DFT results

| Compound | Symmetry | System | Functional | Result |
|---|---|---|---|---|
| tetragonal AgCuPd4Sn2 | P4/nmm, tetragonal | - | TASK | electronic density of states near the Fermi level (within about 0.4 eV) 0.358 states/eV per atom |
| trigonal Cl6IrLiRb | P312, trigonal | - | TASK | electronic density of states near the Fermi level (within about 0.4 eV) 0.513 states/eV per atom; spin polarization near EF -66.56 %; largest local magnetic moment (spin contribution) 0.624 μ_B |
| hexagonal niobium(IV) telluride (NbTe2) | P63/mmc, hexagonal | +2% biaxial strain in the (0001) plane | vdW-DF3-opt2 | electronic density of states near the Fermi level (within about 0.4 eV) 0.694 states/eV per atom |
| cubic SbSe2 | Pa-3, cubic | - | r²SCAN+rVV10 | electronic density of states near the Fermi level (within about 0.4 eV) 0.752 states/eV per atom |
| rhombohedral F3H6NiO3 | R3m, rhombohedral | - | HLE17 | electronic density of states near the Fermi level (within about 0.4 eV) 0.201 states/eV per atom; spin polarization near EF 99.62 %; largest local magnetic moment (spin contribution) 1.008 μ_B |
| tetragonal Ag12CuIn3 | P4/mmm, tetragonal | +2.4% uniaxial strain along [110] | AM05 | electronic density of states near the Fermi level (within about 0.4 eV) 0.286 states/eV per atom |
| AgCo5Al6 | Cmmm | - | HSE06 hybrid DFT | electronic density of states near the Fermi level (within about 0.4 eV) 0.282 states/eV per atom; spin polarization near EF -18.31 %; largest local magnetic moment (spin contribution) 1.347 μ_B |
| monoclinic Co3Mo4NiRh8 | Cm, monoclinic | - | BEEF-vdW | electronic density of states near the Fermi level (within about 0.4 eV) 0.866 states/eV per atom; spin polarization near EF -5.74 %; largest local magnetic moment (spin contribution) 1.077 μ_B |
| hexagonal Co12Mo2NbW | P-6m2, hexagonal | - | r2SCAN meta-GGA | electronic density of states near the Fermi level (within about 0.4 eV) 0.632 states/eV per atom; spin polarization near EF -4.31 %; largest local magnetic moment (spin contribution) 0.598 μ_B |
| orthorhombic GeScTe4 | Cmc21, orthorhombic | at 1.5 GPa | r²SCAN+rVV10 | electronic density of states near the Fermi level (within about 0.4 eV) 0.379 states/eV per atom |
| tetragonal AlCrPt2 | P4/mmm, tetragonal | on the lattice of CrPt2Ga | AM05 | electronic density of states near the Fermi level (within about 0.4 eV) 0.451 states/eV per atom; largest local magnetic moment (spin contribution) 3.429 μ_B |
| rhombohedral Ge5Te6 | R-3m, rhombohedral | +2% biaxial strain in the (0001) plane | TASK | electronic density of states near the Fermi level (within about 0.4 eV) 0.416 states/eV per atom |